DFT results

Crystal	Space group	Functional	Result
Tl3UNp2Te6	C2/m, no. 12	r²SCAN+rVV10	mh at 3° to [100] 0.66 m_0; mh* along b 0.79 m_0; effective mass of holes at 3° to the ab-plane normal 8.1 m_0
NaPbMnBr5	C2/c, no. 15	r²SCAN+U+rVV10	hole mass 8° off the c-axis 0.94 m_0; hole mass 8° off the bc-plane normal 5.4 m_0; mh* along b 5.7 m_0
Rb2Zn3PtF12	R-3m, no. 166	DFT (r2SCAN)	hole effective mass mh* in the (001) plane 1.1 m_0
Ba6Mg7H26	Immm, no. 71	DFT (r2SCAN)	hole eff. mass (a direction) 0.92 m_0; hole eff. mass (c direction) 3.6 m_0; mh* along b 6.7 m_0
SrMnTeO6	P312, no. 149	r²SCAN+U	hole effective mass mh* in the (001) plane 18 m_0; hole eff. mass (c direction) 22 m_0
GeV3O9	Cc, no. 9	r²SCAN+U	hole mass 5° off the c-axis 2.9 m_0; mh* along b 3.3 m_0; hole mass 5° off the bc-plane normal 19 m_0
FeGa2Se3S	P1, no. 1	DFT (r2SCAN)	mh at 2° to [100] 1.9 m_0; hole mass mh at 9° off the b-axis 39 m_0
Na6Mn3Br14	P3	r²SCAN+U+rVV10	hole effective mass mh* in the (001) plane 16 m_0; hole eff. mass (c direction) 3.5 m_0
Ac3Mg2TaO9	P-3m1, no. 164	DFT (r2SCAN)	hole effective mass mh* in the (001) plane 1.6 m_0; hole eff. mass (c direction) 11 m_0
CsV3O(PO4)(P2O7)2	Cm, no. 8	r²SCAN+U	hole mass 2° off the c-axis 2.9 m_0; hole mass 2° off the bc-plane normal 5.0 m_0; mh* along b 40 m_0
Mg6ZnCoO8	P4/mmm	r²SCAN+U	hole effective mass mh* in the (001) plane 2.8 m_0
Rb2HgZr3O8	R3m, no. 160	DFT (r2SCAN)	hole effective mass mh* in the (001) plane 1.7 m_0; hole eff. mass (c direction) 44 m_0
KPbAsF6	P3, no. 143	r²SCAN+rVV10	hole effective mass mh* in the (001) plane 4.5 m_0; hole eff. mass (c direction) 3.5 m_0
SiSe2	P2_1/c, no. 14	r²SCAN+rVV10	mh* along b 1.2 m_0; hole effective mass mh* normal to the (001) plane 1.3 m_0; hole eff. mass (a direction) 3.1 m_0
ordered Mg0.2Cd0.8O	I4/m, no. 87	DFT (r2SCAN)	hole effective mass mh* in the (001) plane 3.3 m_0; hole eff. mass (c direction) 0.68 m_0
MgHBr	Pbca, no. 61	r²SCAN+rVV10	hole eff. mass (a direction) 0.85 m_0; mh* along b 2.9 m_0; hole eff. mass (c direction) 3.4 m_0